Formula & System & Theory & WBI of the Cd–S bond to the leaving group & IAO atomic charge at the Cd centre [e] & IAO partial charge of the leaving sulfur atom [e] & Wiberg bond index of the forming Cd–Br bond \\
\hline
first transition state (TS1) along the pathway by which HBr breaks the Cd–S bond of Cd(OH)(H2O)2-SH (a cluster representing CdS) in water & 3 further explicit waters, etchant at 1 mol/L, its parts already together, a path on which the metal first binds the new group; at this point: Cd-Br forms & ωB97M-V/SMD//B3LYP-D4 & 0.37 & 1.47 & -0.77 & 0.06 \\